LDA predicts that alpha-oxygen (O) has a mean electron effective mass of 2.67 m_e.

HSE06 predicts that VNi2 (I4/mmm) has a density of states within about 0.2 eV of the Fermi level of 0.369 states/eV per atom, a mean Fermi velocity of 4.454 10⁵ m/s, a shear modulus (Hill average) of 78.56 GPa, a Young's modulus (Hill average) of 211.9 GPa, an elastic constant C11 of 289.8 GPa and an elastic constant C12 of 247.3 GPa.

PBEsol gives MgZr<sub>2</sub>Pt<sub>9</sub> (P4/mmm) ((110) plane strained biaxially by -1%) a computed band gap of 0.00 eV.

PBEsol gives Cr<sub>2</sub>Fe<sub>5</sub>Ni (I4/mmm) (remark: doubtful) a density of states within about 0.2 eV of the Fermi level of 1.003 states/eV per atom, a spin polarisation near the Fermi level of -31.55 %, a shear modulus (Hill average) of 129.7 GPa, a Young's modulus (Hill average) of 313.5 GPa, an elastic constant C11 of 415.7 GPa and an elastic constant C12 of 16.55 GPa.

r2SCAN predicts that Hf<sub>2</sub>NbGa (Cmcm) (using the Hf<sub>2</sub>NbAl cell parameters) has a mean distance to the nearest neighbour of 2.877 Å and a mean distance from the Ga site to its 12 nearest neighbours of 3.022 Å.

HSE06 gives Sn<sub>6</sub>Se<sub>5</sub>S (P-62m) a computed band gap of 0.00 eV.

WC predicts that K2AlF6 (P-3m1) (at 5 GPa) has a volume of 12.3 Å³/atom.

rev-vdW-DF2 gives W2S3Se (Cm) (+1.2% biaxial strain in the (100) plane) a computed band gap of 0.89 eV.